First-principles data

r2SCAN+rVV10 predicts that trigonal Sb2Te(0001) grown on hexagonal CdS(11-20) has a minimum distance across the interface d_min of 3.09 Å and an interfacial dipole shift of -0.561 eV.

r2SCAN predicts that InAlAs2(001) with a Ba overlayer has an energy per unit interface area of -1.71 J m-2.

r2SCAN+rVV10 gives R-3m PtCoO2(01-12) on Cmce LaOS(110) a minimum distance across the interface d_min of 2.26 Å and an interfacial dipole shift of 1.70 eV.

r2SCAN+rVV10 predicts that cubic MgCu2(110) grown on cubic BeS(110) (remark: this method failed a lab check: work of separation) has a work of separation (WoS) of 0.999 J m-2.

r2SCAN+rVV10 gives the monolayer MoSSe (Se side down)/NbN(100) interface a work of adhesion W_adh for rigid separation of 0.931 J m-2, an interlayer distance of 2.88 Å, a work function Φ of the contact of 3.19 eV and a VL shift on addition of the two-dimensional layer of 1.54 eV.

r2SCAN+rVV10 gives cubic KMgH3(110) grown on monoclinic Ga2O3(100) a work of separation (WoS) of 0.895 J m-2, a minimum distance across the interface d_min of 1.63 Å and an interfacial dipole shift of -0.782 eV.

r2SCAN+rVV10 with HSE06 band edges gives hexagonal AlN(10-10)/tetragonal MgF2(110) a VBM of the film relative to the substrate of 4.15 eV and a CBM of the film relative to the substrate of 0.166 eV.

r2SCAN+rVV10 gives hexagonal MoS2(0001) grown on monoclinic AlWO4(20-1) a work of separation (WoS) of 0.321 J m-2, a minimum distance across the interface d_min of 2.96 Å and an interfacial dipole shift of -0.126 eV.

r2SCAN+rVV10 gives Fm-3m Pt(111) on P63mc BeO(11-20) a minimum distance across the interface d_min of 2.16 Å and an interfacial dipole shift of 1.19 eV.

r2SCAN+rVV10 gives cubic Na2Se(111) grown on rhombohedral CdCN2(11-20) a work of separation (WoS) of 0.493 J m-2, a minimum distance across the interface d_min of 2.36 Å and an interfacial dipole shift of -0.878 eV.

r2SCAN+rVV10 with HSE06 band edges predicts that tetragonal MgF2(110)/cubic ZnS(110) has a VBM of the film relative to the substrate of -4.68 eV and a CBM of the film relative to the substrate of 1.55 eV.

r2SCAN+rVV10 gives cubic Si(110) grown on cubic AlP(110) a work of separation (WoS) of 2.73 J m-2, a minimum distance across the interface d_min of 2.29 Å and an interfacial dipole shift of 0.402 eV.

r2SCAN+rVV10 with HSE06 band edges gives cubic KMgH3(110)/cubic Si(110) a VBM of the film relative to the substrate of -2.60 eV and a CBM of the film relative to the substrate of -0.0988 eV.

r2SCAN+rVV10 gives cubic LaPt2(110) grown on cubic Au(110), lattice match 3 a work of separation (WoS) of 2.83 J m-2, a minimum distance across the interface d_min of 2.70 Å and a Φ(film) − Φ(substrate) of -2.26 eV.

r2SCAN+rVV10 predicts that orthorhombic Co2Si(101) grown on tetragonal Mg2NF(101) (remark: this method failed a lab check: work of separation) has a work of separation (WoS) of 1.48 J m-2.

r2SCAN+rVV10 with HSE06 band edges gives 1L-MoSeTe/1L-HfSSe (remark: unreliable, as it has next to no gap) a CBM of the top layer relative to the bottom layer of 1.29 eV.

r2SCAN+rVV10 predicts that WS2 on BiClTe has an interlayer adhesion energy of 14.0 meV Å⁻², an interlayer distance of 3.60 Å and a dipole-induced potential step at the interface of 0.0303 eV.

r2SCAN+rVV10 with HSE06 band edges predicts that a monoclinic HfTe3(10-1)/SiC(110) [F-43m] Schottky contact, lattice match 2 (remark: this method failed a lab check: a barrier's change between two metals on one substrate) has an n-type Schottky barrier of 0.534 eV and a p-type Schottky barrier of 1.69 eV.

r2SCAN+rVV10 predicts that 1L-Mg(OH)2/1L-MgAl2S4 has an interlayer adhesion energy of 12.3 meV Å⁻² and an interlayer distance of 2.49 Å.

r2SCAN predicts that the (001) face of GaFeMn (space group #62) has a specific surface energy of 1.67 J m-2.

r2SCAN+rVV10 predicts that cubic VFeSb(110) grown on cubic ScPdSb(110) has a work of separation (WoS) of 2.26 J m-2, a minimum distance across the interface d_min of 2.62 Å and an interfacial dipole shift of 0.273 eV.

HSE06+SOC predicts that CdS0.4375Se0.5625/In0.125Ga0.875Sb on InAs(110) has a VBM of the first layer relative to the second layer of -1.71 eV, a calculated energy gap of the first layer of 1.55 eV and a calculated energy gap of the second layer of 0.487 eV.

r2SCAN+rVV10 predicts that P63mc CdSe(0001)A on R-3m Bi2Te2Se(0001) has a work of separation (WoS) of 0.142 J m-2, a minimum distance across the interface d_min of 2.58 Å and an interfacial dipole shift of 0.0684 eV.

r2SCAN+rVV10 gives cubic Ta(110) grown on monoclinic Al2O3(100), lattice match 2 (remark: this method failed a lab check: work of separation) a work of separation (WoS) of 0.842 J m-2.

r2SCAN+rVV10 gives ThBC (space group #91) a bulk modulus of 138 GPa.

r2SCAN+rVV10 with HSE06 band edges gives Fm-3m ZrO2(111) on R-3m Bi2Se3(0001) a VBM of the film relative to the substrate of -1.95 eV and a CBM of the film relative to the substrate of 2.83 eV.

r2SCAN+rVV10 gives Im-3m Na(110) on Pnma Co2Si(101), fit 2 a work of separation (WoS) of 1.59 J m-2, a minimum distance across the interface d_min of 2.76 Å and a Φ(film) − Φ(substrate) of -1.96 eV.

r2SCAN+rVV10 with HSE06 band edges gives F-43m AlSb(110) on R-3c LaAlO3(11-20) a VBM of the film relative to the substrate of 3.74 eV and a CBM of the film relative to the substrate of 0.0477 eV.

r2SCAN+rVV10 gives cubic MgAu(110) grown on rhombohedral KNdTe2(10-14) a minimum distance across the interface d_min of 2.91 Å and an interfacial dipole shift of 0.580 eV.

r2SCAN+rVV10 with HSE06 band edges gives 1L-PbO/1L-HfS3 (remark: this method failed a lab check: barrier for holes) a VBM of the bottom layer relative to the top layer of -0.988 eV.

r2SCAN gives PdHf4 (space group #139) a total magnetic moment per atom of 0.00 μ_B/atom.

r2SCAN+rVV10 with HSE06 band edges predicts that cubic RbBr(100)/cubic GaP(100) has a VBM of the film relative to the substrate of -2.39 eV and a CBM of the film relative to the substrate of 0.758 eV.